Simulation summary

formula	symmetry	case	theory	average nearest-neighbor distance [Å]	separation of the outermost nuclei along the surface normal [Å]	average spacing between adjacent layers [Å]
Pd2S3	Pmmn	sheet, 2 layers	HSE06+D3	2.228	9.981	6.435